DFT results

| crystal | space group | system | experiment | functional | remark | result |
|---|---|---|---|---|---|---|
| NaReF6 | Fm-3m | (001) surface, 8.4 Å film | - | DFT-LDA | - | electron work function 6.11 eV |
| SnGe3Pb3C3 | No. 160 | - | - | HSE06 hybrid DFT | - | density of states N(E) averaged over approximately EF ± 0.4 eV 0.372 states/eV per atom |
| Al4CuTi5 | No. 123 | Cu_Ti^× center (site 2 of 3), relative to the pure elements, supercell of 40 atoms | - | DFT (PBEsol) | - | E_f 0.71 eV |
| ordered Si0.5Ge0.5 | No. 11 | (010)-oriented surface, hydrogen-terminated film, 5.9 Å thick | Si0.5Ge0.5 (alloy, amorphous): optical gap 1.43 eV (film, hydrogenated a-Si,Ge:H, about 50 at.% Ge, magnetron sputtered, Tauc plot) | DFT (PBEsol) | - | computed bandgap 1.41 eV |
| W5V3 | No. 229 | Zr_W center (next to 8 W), 1 of 20 replaced | - | HSE12s | - | density of states N(E) averaged over approximately EF ± 0.4 eV 0.642 states/eV per atom |
| Cs2PtHgBr6 | I4/mmm | - | - | HSE12 | - | computed bandgap 2.34 eV |
| AgPtY2 | No. 123 | - | - | HSE06 hybrid DFT | - | density of states N(E) averaged over approximately EF ± 0.4 eV 0.549 states/eV per atom |
| ordered Ga0.625Al0.375P0.25As0.75 | No. 6 | V_Ga^× center (site 2 of 5), relative to the pure elements, supercell of 32 atoms | - | vdW-DF-cx | doubtful: it includes the strain energy of another functional's geometry | E_f 3.13 eV |
| 15R-ZnS | - | Bi_Zn center (site 4 of 5), 1 of 15 replaced | - | MS1 | doubtful: it includes the strain energy of another functional's geometry | substitution energy E_sub 3.29 eV |
| LaLuO3 | P63/mmc | neutral Lu vacancy, 30-atom cell | - | vdW-DF-C09 | - | M_tot per cell 3 Bohr magnetons; maximum local spin moment 0.543 Bohr magnetons |
| BaAl2S4 | P4/nbm | (100) surface, 7.7 Å film | bulk BaAl2S4 (cubic, Pa-3): band gap 4.1 eV | HISS+SOC | - | computed bandgap 4.97 eV |
| Cu4Ru2La3 | No. 12 | (010)-oriented surface, 6.3 Å thick film | - | r2SCAN meta-GGA | - | surface energy γ 1.15 J/m^2 |
| CuAg | No. 129 | (001)-oriented surface, 14.0 Å thick film | - | r2SCAN meta-GGA | doubtful | electron work function 4.25 eV |
| VCsAsPS7 | No. 1 | - | - | DFT (PBEsol) | - | E_f -0.54 eV/atom |
| TlHBr2 | - | (100)-cut slab, about 7 Å thick, orientation given in the ordered crystal's axes, with iodine in place of the outermost bromine | - | BEEF-vdW | - | electron affinity χ 3.31 eV |
| NaRaIrH6 | F-43m | (110) surface, 8.4 Å film | - | HSE06 hybrid DFT | doubtful: the cells may differ in a second way, such as a distortion that only some of them made, so their differences needn't come from the stated change | computed lowest direct band-gap energy E_dir 4.053 eV |